Computed values

Ta₄W in R-3m, rhombohedral, [11-20] axis strained uniaxially by -4.5%
functional: HSE06
remark: without LO-TO splitting
highest optical phonon frequency at Γ: 181 1/cm

Ru₅Si in Cmmm, orthorhombic
functional: GGA-PBEsol
mass per unit volume: 11.13 g/cm^3
mean nearest-neighbour distance: 2.599 Å
lattice constant a: 3.730 Å
b lattice parameter: 11.43 Å
lattice parameter c: 3.734 Å
mean distance d_avg of the 12 nearest atoms from the Ru site: 2.654 Å

Ca₂SnSe₂S in Imm2, orthorhombic, (001) biaxial strain, ε∥ = +2.25%, ε⊥ = 0
functional: r²SCAN
energy difference ΔE with respect to the unstrained lattice: 10.08 meV/atom
average in-plane normal stress (+ tensile, − compressive): 2.637 GPa

SnSi₄Ge₂C in Pm, monoclinic
functional: r²SCAN
formation energy from the elements: 0.28 eV atom⁻¹